Crystal	Symmetry	Functional	Atomic volume [Å^3/atom]
Zr4FeNiSb2	Pm	HSE06	19.7
Pt5Al	Cmmm	HSE06	14.8
Au₂Al	P6₃/mmc, #194	r2SCAN	16.6
H₅AsCl₂	Imm2, #44	vdW-DF2	20.2